- hexagonal Tl(0001)/rhombohedral In5Cl9(10-11) interface: r2SCAN+rVV10 closest atomic contact across the interface 3.25 Å, interface dipole barrier -0.203 eV
- hexagonal Pd2Si(10-10)/monoclinic In2Si2O7(010) interface: r2SCAN+rVV10 closest atomic contact across the interface 1.65 Å, interface dipole barrier 0.124 eV
- cubic CdO(100)/SiO2(001) (P4_32_12) interface: r2SCAN+rVV10 closest atomic contact across the interface 1.61 Å, interface dipole barrier -1.60 eV
- P63/mmc Mg(0001) on P63/mmc CaIn2P2(10-12), fit 4: r2SCAN+rVV10 closest atomic contact across the interface 2.49 Å, interface dipole barrier -0.611 eV
- Pm-3m RbAu(100) on F-43m GaAs(100), fit 2: r2SCAN+rVV10 closest atomic contact across the interface 2.56 Å, interface dipole barrier -1.11 eV
- cubic Ag(110)/orthorhombic SrZrO3(010) interface, coincidence cell 4: r2SCAN+rVV10 closest atomic contact across the interface 2.30 Å, interface dipole barrier 0.953 eV
- tetragonal Y2Ge2O7(001)/orthorhombic InI(010) interface: r2SCAN+rVV10 closest atomic contact across the interface 2.22 Å
- cubic Al(100)/tetragonal AgLaOS(102) interface: r2SCAN+rVV10 closest atomic contact across the interface 1.79 Å, interface dipole barrier 0.883 eV
- P3121 BiPO4(10-10) on F-43m ThNiSn(110): r2SCAN+rVV10 closest atomic contact across the interface 2.30 Å
- Fm-3m Cu(100) on Pna21 ZnGeN2(010): r2SCAN+rVV10 closest atomic contact across the interface 1.98 Å, interface dipole barrier -0.371 eV
- Fm-3m Pd(100) on P-4m2 CdZnTe2(001) [zincblende (100)]: r2SCAN+rVV10 closest atomic contact across the interface 2.48 Å, interface dipole barrier 0.791 eV
- tetragonal Ir3Si(101)/orthorhombic YScO3(110) interface: r2SCAN+rVV10 closest atomic contact across the interface 1.72 Å, interface dipole barrier 2.33 eV
- P4/mmm TiAl(101) on R-3m Sb2Te2Se(0001): r2SCAN+rVV10 closest atomic contact across the interface 2.70 Å, interface dipole barrier 0.221 eV
- cubic Al(111)/cubic La2Zr2O7(110) interface, coincidence cell 2: r2SCAN+rVV10 closest atomic contact across the interface 1.79 Å, interface dipole barrier 1.54 eV
- hexagonal Hf(10-11)/tetragonal CuBSe2(110) interface: r2SCAN+rVV10 closest atomic contact across the interface 2.30 Å, interface dipole barrier -0.124 eV
- cubic Mo(110)/hexagonal NaO(10-10) interface: r2SCAN+rVV10 closest atomic contact across the interface 2.06 Å, interface dipole barrier 2.27 eV
- cubic VIr3(100)/tetragonal ZnGa2Se4(100) interface: r2SCAN+rVV10 closest atomic contact across the interface 2.42 Å, interface dipole barrier -0.435 eV
- I4/mcm Mo5Ge3(100) on I41md TaAs(001): r2SCAN+rVV10 closest atomic contact across the interface 2.63 Å, Φ(Mo5Ge3) − Φ(TaAs) -0.283 eV
- Fm-3m Pd(111) on P63/mmc MnTe(0001): r2SCAN+rVV10 closest atomic contact across the interface 2.51 Å, interface dipole barrier 0.0200 eV
- Pm-3m VTc(110) on P-3m1 TiS2(0001): r2SCAN+rVV10 closest atomic contact across the interface 2.31 Å, interface dipole barrier -1.06 eV
- rhombohedral PtCoO2(01-12)/orthorhombic CaSO4(100) interface: r2SCAN+rVV10 closest atomic contact across the interface 2.00 Å, interface dipole barrier -0.0746 eV
- cubic Ir(100)/orthorhombic KNbO3(100) interface, coincidence cell 2: r2SCAN+rVV10 closest atomic contact across the interface 2.07 Å, interface dipole barrier 3.24 eV
- tetragonal CaMoO4(112)/cubic Si(111) interface, coincidence cell 2: r2SCAN+rVV10 closest atomic contact across the interface 1.70 Å
- cubic ScSe(100)/cubic GaP(100) interface: r2SCAN+rVV10 closest atomic contact across the interface 2.76 Å, interface dipole barrier -0.812 eV